crystal  symmetry  method  result
orthorhombic MoN$_{4}$Y$_{2}$  #70  r²SCAN  net magnetic moment 0.00 μB/atom
cubic FeRhSb(210) slab  #216  r²SCAN  work function 4.36 eV